First-principles data

compound & symmetry & theory & atomic volume [A^3/atom] \\
\hline
ScSbO4 & I-4 & hybrid DFT (HSE06) & 27 \\
orthorhombic Cl$_{6}$CoNiTl$_{2}$ & Pmma, No. 51 & r2SCAN+U & 23 \\
hexagonal AuF$_{2}$Na & P6$_{2}$22, No. 180 & hybrid DFT (HSE06) & 25 \\
W3CoB & Cmcm & DFT (r2SCAN) & 13 \\